Computed values

compound  system  method  Ti kinetic energy perpendicular to the surface at 62.88 fs [eV]  Ti kinetic energy perpendicular to the surface at 79.63 fs [eV]  Ti kinetic energy perpendicular to the surface at 96.47 fs [eV]  Ti kinetic energy perpendicular to the surface at 116.12 fs [eV]
initially bare TiN(100), then modified (added O: 8.4 per nm²)  recoil ejection of Ti from the surface, kick along the outward normal to the Ti atom, which has 1 Ti-N and 4 Ti-O bonds to the surface and lies 0.25 Å below the highest atom, 0.71 nm² cell at 0 K, one trajectory after a recoil of 19.31 eV  r2SCAN molecular dynamics  2.72  2.03  1.66  1.41